First-principles data

[HSE06+D3(BJ)//r2SCAN+rVV10] single Pb adatom on one-layer MoSe2 (remark: the same calculation in r2SCAN+rVV10 missed its lab check on metal adatoms): adatom binding energy relative to the free atom (negative = bound) = -1.285 eV
[DFT-HSE06] HfO2 on (001) silicon, Si atom (bonded to 1 O at 1.62 Å, 1 N at 1.84 Å and 2 Si at 2.41 to 2.44 Å; bonded to the added N; 0.8 Å into the Si from the interface) at a Si dangling bond (backed by three Si) with N in place of the Si (charge 0; 1.2 Å into the Si from the interface) in a stack (remark: one small model of the interface): q_IAO(Si) in the ground state = 0.94 e
[DFT-HSE06] zircon-type hafnium silicate, Pb incorporated on the Hf sublattice (Pb_Hf): shortest Pb–O bond length, q = 0 = 2.16 Å, Δr(Pb) from the lattice site, q = 0 = 0.00 Å, shortest Pb–O bond length, q = -1 = 2.24 Å, Δr(Pb) from the lattice site, q = -1 = 0.00 Å, shortest Pb–O bond length, q = -2 = 2.32 Å, Δr(Pb) from the lattice site, q = -2 = 0.00 Å
[HSE06 on r2SCAN geometries] AlN:Se (P63mc, [Se] = 3.0×10²¹ cm⁻³, 6.25% of N sites), neutral dopants in a periodic supercell, undoped r2SCAN lattice parameters, without SOC (remark: not checked against measurements; the structure may be peculiar to so small a cell): computed mean energy of the lowest majority-spin impurity band in the gap above the valence band edge = 0.22 eV, computed E_min(IB, majority spin) − E_VBM for the lowest in-gap impurity band = -0.25 eV, computed upper edge of the lowest majority-spin in-gap impurity band above the VBM = 0.57 eV, occupancy f of the lowest majority-spin impurity band (IB) in the gap = 100 %, Se character of the lowest majority spin in-gap impurity band = 37 %, Se-neighbor share of the lowest majority-spin in-gap impurity band = 10 %
[DFT-HSE06] IGZO in P2/m, no. 10, Li-Mg pair (Li_Zn–Mg_Zn), Ga and Zn ordered in rows, charge 0, spin 1/2, about C1 symmetry, nucleus: Ga with 5 O at 1.87 to 2.11 Å, 1.91 Å from the atom with the most spin: Voronoi atomic spin population ρ = -0.011 electrons, spin-up minus spin-down s occupation in the atom's PAW sphere = -0.005 electrons, spin-up minus spin-down p occupation in the atom's PAW sphere = -0.010 electrons
[DFT-HSE06] hexagonal lanthanum oxide in P-3m1, no. 164, N incorporated on the O sublattice (N_O), M_tot = 0 μ_B at q = +1, M_tot = 1 μ_B at q = 0, metastable state at q = +1 (remark: one charge is never the lowest (negative U); a lower electronic state was found; the host also self-traps holes; such energies were too low in their lab check): E_abs for hole photoemission to the valence band from q = +1 (vertical) = 0.87 eV
[one-shot HSE06 on r2SCAN+rVV10 orbitals and geometries] freestanding (001)-oriented Hf0.5Zr0.5O2 thin film 6 cation layers thick, cut from the ferroelectric orthorhombic Pca2_1 phase, polar axis along c, alternating Hf/Zr layers, uptake of 2 H2O per 26 Å² on each face, face polarity labels taken from the as-cut slab (remark: not checked against measurements; the film left that phase as it relaxed, and what it became depends on the search; sensitive to the arrangement of H; the k-mesh can miss a band edge): ionization potential of the positively poled surface = 5.80 eV, IP (P⁻ surface) = 6.23 eV, P+ surface electron affinity = 0.60 eV, electron affinity (EA) on the face with negative polarisation charge = 1.03 eV
[DFT-HSE06] interstitial O near the interface of GeO2 on Ge(001), 1.2 Å into the Ge from interface 1, bonded to 2 Ge at charge 0, bonded to 2 Ge at charge -2 (remark: one site in one model; shallow levels aren't counted): most stable charge state over the full Ge bandgap = 0.00 e
[PW6B95-D3(BJ)//ωB97X-D3(BJ) (ωB97X-V for some structures)] reactant complex of the gas-phase reaction Ru(cymene) + Si(OH)3(Si(OH)3) → Ru(Si(OH)3)2(cymene), triplet; second reactant: a molecular model of an oxygen vacancy, which is an Si-Si bond; surface modeled: silica; cymene: p-cymene (remark: not checked against measurements): H − H(separated reactants) at 298 K = -92.9 kJ mol⁻¹
[HSE06 on r2SCAN geometries] amorphous Ga2O3, Ga atom (bonded to 5 O; 3.80 Å from the defect) at interstitial H (charge -1; as H on metal; nearest metals Ga at 1.5 Å, Ga at 2.4 Å, Ga at 3.1 Å, Ga at 3.2 Å and Ga at 3.3 Å) (remark: such values missed their lab check; a learned potential made the glass; usually not the lowest form at this charge): ⁷¹Ga NMR quadrupolar coupling parameter C_Q = -15.2 MHz
[DFT-r2SCAN] amorphous In-Ga-Zn oxide (In:Ga:Zn = 1:2:1), O atom (bonded to 1 In and 3 Zn; 2.78 Å from the defect) at interstitial H (charge -1; as a hydroxyl; nearest metals Ga at 2.2 Å, Zn at 2.4 Å, Zn at 2.5 Å, Ga at 2.5 Å and Zn at 2.6 Å) (remark: not checked against measurements; a learned potential made the glass; metals trap two of the electrons, and in HSE06 such forms are almost never as stable as charge +1; includes a lasting rearrangement of the glass; without the cell's charged background, about 0.2 eV higher per unit of positive charge; with the core hole its sign may differ): initial-state ΔBE(O 1s) vs. the O mean in the defect-free film = -0.38 eV, initial-state contribution to the O 1s binding energy shift, referenced to the same atom with no defect present = -0.01 eV
[DFT-HSE06] 3C-gallium phosphide, Mg-Zn pair (Mg_Ga–Zn_Ga), charge -1, spin 1/2, about Cs symmetry, nucleus: P with 3 Ga at 2.34 to 2.36 Å and 1 Zn at 2.40 Å, 3.68 Å from the atom with the most spin (remark: probably depends on the cell's size): Voronoi atomic spin population ρ = 0.139 electrons, spin-up minus spin-down s occupation in the atom's PAW sphere = 0.006 electrons, spin-up minus spin-down p occupation in the atom's PAW sphere = 0.085 electrons
[collision theory for hard spheres 5 Å across] the gas-phase protolysis Hf(N(CH3)2)4 + HI → Hf(N(CH3)2)3I + HN(CH3)2 (remark: not checked against measurements; no saddle was found, and the real rate may be far lower): log10 of an upper bound on the high-pressure-limit rate coefficient in cm³ molecule⁻¹ s⁻¹ at 100 °C = -9.6, log10 of an upper bound on the high-pressure-limit rate coefficient in cm³ molecule⁻¹ s⁻¹ at 200 °C = -9.6, log10 of an upper bound on the high-pressure-limit rate coefficient in cm³ molecule⁻¹ s⁻¹ at 300 °C = -9.5, log10 of an upper bound on the high-pressure-limit rate coefficient in cm³ molecule⁻¹ s⁻¹ at 400 °C = -9.5
[DFT-PBEsol] Q³ α-cristobalite SiO2(101) surface (4.9 SiOH nm⁻²), band of the Si-O stretch of OH bonded to Si (mixed with the symmetric N-C stretch of CH3 bonded to N; the higher in wavenumber of 2 such; 2 modes per cell) at the reacting site after the step O-H* + Mo(NMe2)4 → O-Mo(NMe2)3* + HNMe2, simulation cell of 1.6 nm² (remark: not checked against measurements; the product may have lower forms): integrated IR absorption intensity per cell, polarised along the surface normal = 120 km/mol
[PBEsol ΔSCF on r2SCAN+rVV10 geometries] surface-hydroxylated m-HfO2(001) (7.6 OH_br/nm²), F atom (bonded to 2 Hf of the surface) of reacted MoF6 (split into F5MoO (with O from the slab, on Hf) and F (on Hf)), at a coverage of 0.95/nm² (remark: its lab check passed, but had no case like this; other products may be lower): binding energy Eb of the fluorine 1s level with respect to the vacuum level of the surface without adsorbates (calibrated to one measured line) = 690.52 eV
[RPBE//rev-vdW-DF2] the reaction Hf(CH3O)(CH3)* → Hf(CH3)* + CH3O* on Si-terminated HfSi(210) (axes b < c < a): barrier height from the adsorbed reactant to the transition state = 1.46 eV
[rev-vdW-DF2//r2SCAN+rVV10] F-covered GaAs(110) at a coverage of 5.9 F atoms/nm², starting from the clean surface, cell area 1.35 nm² (remark: a rebuilt layer, which a real surface needn't reach; r2SCAN+rVV10 missed its lab check on level shifts): change in vacuum level on surface modification, aligned to the potential in the slab interior = 1.61 eV
[r2SCAN on r2SCAN+rVV10 geometries] chlorine-passivated Si0.5Ge0.5(100)-2×1 surface (one Cl on each dimer atom), surface Si atom (bonded to Cl, 2 Si and Ge; 3.4 Å below the adsorbate-free surface's top heavy atom) beside intact adsorbed RuO4, at a coverage of 0.82/nm² (remark: one random arrangement of the alloy; at best metastable, as a reacted form is lower; a bond of the surface opens): net Bader charge of the silicon atom in the ground state = 0.53 e, q_Bader(Si) with the core hole (hole charge included) = -0.39 e
[DFT-PBEsol] NiAl in Pm-3m, randomly placed F atoms on Ni sites, 11.8 per 100 lattice sites, or 24% of the Ni sites (remark: the lattice partly rebuilt itself on relaxing): electronic density of states at the Fermi energy, N(EF) = 0.32 states/(eV atom)
[ωB97X-D3(BJ)] abstraction reaction MoI4 + CH3 → MoI3 + CH3I in the gas phase: Mo Hirshfeld charge (first product) = 0.35 e, length of the newly formed C–I bond in the second product = 2.12 Å, C-I Mayer BO (bond formed, product 2) = 1.05, Hirshfeld (stockholder) charge on the second product's C atom = -0.12 e
[rev-vdW-DF2] the reaction SiH2OCH(CH3)2* → CH3CH(CH3)O* + SiH2* on Si/Ti-terminated Ti5Si3(0001) (remark: this method missed its lab check; the program warned about an electronic state; the barrier may be too low, as DFT didn't follow the whole path): barrier height from the adsorbed reactant to the transition state = 0.47 eV
[DFT-r2SCAN] cubic boron arsenide in F-43m, no. 216, H at an interstitial site (H_i), charge -1, C3v symmetry, local vibrational mode: the highest of 4, mainly a stretch of B-H: harmonic vibrational frequency = 2417 cm-1, harmonic wavenumber for a supercell of 64 lattice sites with single-k-point sampling = 2385 cm-1, harmonic LVM frequency ω after D-for-H substitution at the defect = 1761 cm-1, harmonic frequency with ¹⁰B replacing one ¹¹B atom 1.20 Å from the defect's H = 2424 cm-1
[rev-vdW-DF2] AlHCp adsorbed on Al/Ru-terminated RuAl(110) (remark: an adsorbate's ring lies on the surface, and has nearly left its metal; some starts fell apart, so it may be short-lived): sum of net atomic Bader charges over the adsorbate = 0.22 e, work function change upon adsorption at one adsorbate per 1.01 nm² = -0.76 eV, largest harmonic frequency of the adsorbed species = 3083 cm-1
[DFT-PBEsol] bare Mo(110), band of the up-and-down vibration of H bonded to three Mo (mixed with the in-plane vibration of H bonded to three Mo; one mode per cell) at the reacting site after the step H2O → OH* + H* (H2O dissociates at a bond to H), 1.1 nm² cell (remark: not checked against measurements; the product may have lower forms): integrated IR absorption intensity per cell, polarised along the surface normal = 1.0 km/mol